Formula  Space group  Case  Theory  Remark  Electron effective mass [m₀]
lanthanum copper oxysulfide (LaCuOS)  P4/nmm, no. 129  -  GGA-PBEsol  doubtful  0.62
CuAl3As2S2  P-4m2  -  SCAN+rVV10  doubtful  0.39
GeSiCSn  I2$_1$2$_1$2$_1$, no. 24  -1% axial strain in the [010] direction  r²SCAN  -  0.33
C$_{15}$H$_{10}$Se$_2$  P$\bar{1}$, no. 2  -  r2SCAN-L  -  3.76
B$_7$P$_4$Sb$_3$  R3m, no. 160  -  optB88-vdW  -  0.37
carbon disulfide (CS$_2$)  Cmce, no. 64  pressure: 0.5 GPa  PBEsol+D3  -  1.18
Ba3ZnAs2O  P4/mmm  at 2 GPa  GLLB-SC  -  0.44
V$_2$MoO$_8$  Cmm2, no. 35  -  r²SCAN  -  1.01
SrAu$_2$Se$_2$  C2/c, no. 15  -  HSE  -  0.28
ScTaO4  P21  +4.5% shear strain between [100] and [010]  DFT-LDA  -  2.07
LuGaCl6  C2  -  r²SCAN  -  1.08
Li$_2$HgGeS$_2$Se$_2$  Fmm2, no. 42  (001)-plane biaxial strain: -2%  SCAN+rVV10  -  0.19